HfCp2N adsorbed on Hf/N-terminated HfN(100) by rev-vdW-DF2 (remark: an adsorbate's ring lies on the surface, and has nearly left its metal) => Hf–H bond distance in the adsorbate 2.07 Å, C–H bond distance in the adsorbate 1.17 Å, Hf–N bond distance in the adsorbate 1.90 Å